Calculated properties

AgRuO$_{3}$ (R$\bar{3}$) by DFT (r2SCAN) => average electron effective mass 4.50 m₀
K$_{2}$In$_{2}$Te$_{3}$ (C2/m) by r²SCAN+rVV10 => average electron effective mass 0.25 m₀
Sr$_{2}$Zn(SeO$_{3}$)$_{3}$ (P$\bar{1}$) by DFT (r2SCAN) => average electron effective mass 4.30 m₀
CaYb(CN$_{2}$)Cl$_{2}$ (Cm) by DFT (r2SCAN) => average electron effective mass 1.40 m₀
Sb2Se2BrCl (P3m1) by r²SCAN+rVV10 => average electron effective mass 0.34 m₀
(NH$_{4}$)$_{2}$OsBr$_{6}$ (I4/mmm) by r²SCAN+rVV10 => average electron effective mass 4.80 m₀
Zn$_{2}$OSe (I$\bar{4}$2d) by DFT (r2SCAN) => average electron effective mass 0.14 m₀
(C$_{6}$H$_{6}$O$_{2}$)(C$_{10}$H$_{2}$N$_{4}$) (P$\bar{1}$) by r²SCAN+rVV10 => average electron effective mass 2.20 m₀
Sr$_{3}$Mn$_{2}$TiO$_{9}$ (P$\bar{3}$m1) by r²SCAN+U => average electron effective mass 0.61 m₀
NiNpCl$_{6}$ (P$\bar{3}$1m) by r²SCAN+U+rVV10 => average electron effective mass 35.00 m₀
Li$_{2}$PuBr$_{6}$ (P$\bar{3}$1m) by r²SCAN+rVV10 => average electron effective mass 20.00 m₀
NaSr$_{2}$CeS$_{4}$ (P2/m) by r²SCAN+rVV10 => average electron effective mass 0.59 m₀
CH$_{6}$O$_{8}$P$_{2}$Pu (P2$_{1}$/c) by r²SCAN+rVV10 => average electron effective mass 44.00 m₀
Lu2MoO6 (I-42m) by DFT (r2SCAN) => average electron effective mass 2.90 m₀
Ba3SrBe2O6 (P-3m1) by DFT (r2SCAN) => average electron effective mass 0.50 m₀
Sr$_{2}$ZnPoO$_{6}$ (C2/m) by DFT (r2SCAN) => average electron effective mass 0.48 m₀
NaCuPaS$_{3}$ (Cmcm) by DFT (r2SCAN) => average electron effective mass 5.10 m₀
Li$_{2}$Mo$_{3}$S$_{4}$ (P1) by DFT (r2SCAN) => average electron effective mass 1.30 m₀
CsRbSiTeS$_{2}$ (C2/m) by r²SCAN+rVV10 => average electron effective mass 1.20 m₀
tungsten ditelluride (WTe$_{2}$) (R3m) by r²SCAN+rVV10 => average electron effective mass 0.50 m₀
CuHgSBr (Pmma) by r²SCAN+rVV10 => average electron effective mass 0.32 m₀
NH4CdCl3-type rubidium tin iodide by r²SCAN+rVV10 => average electron effective mass 0.58 m₀
KNiP$_{3}$O$_{9}$ (R3) by r²SCAN+U => average electron effective mass 24.00 m₀
MgCr2O2(PO4)2 (P-1) by r²SCAN+U => average electron effective mass 3.00 m₀
NaAgF$_{3}$ (P2$_{1}$/c) by DFT (r2SCAN) => average electron effective mass 2.70 m₀
Na2NpTiS4 (P2/m) by DFT (r2SCAN) => average electron effective mass 2.10 m₀
Cs$_{2}$K$_{5}$O$_{2}$Cl$_{3}$ (I4/mmm) by r²SCAN+rVV10 => average electron effective mass 0.46 m₀
C$_{9}$H$_{9}$CrNO$_{7}$ (Cc) by r²SCAN+rVV10 => average electron effective mass 4.20 m₀
C$_{8}$H$_{4}$Br$_{6}$ (C2/c) by r²SCAN+rVV10 => average electron effective mass 3.00 m₀
silver oxalate (AgCO$_{2}$) (P2$_{1}$/c) by DFT (r2SCAN) => average electron effective mass 3.70 m₀
RbPrSe$_{2}$ (R$\bar{3}$m) by r²SCAN+rVV10 => average electron effective mass 0.53 m₀
PbCu(SO$_{4}$)(OH)$_{2}$ (P2$_{1}$/m) by r²SCAN+rVV10 => average electron effective mass 3.00 m₀